[r2SCAN] tetragonal ScMgPd [I4mm, no. 107]: occupation n_3d per Sc atom = 1.9, EF-referenced center of mass of the occupied Sc 3d partial DOS = -1.96 eV, occupation n_4d per Pd atom = 9.4, EF-referenced center of mass of the occupied Pd 4d partial DOS = -3.59 eV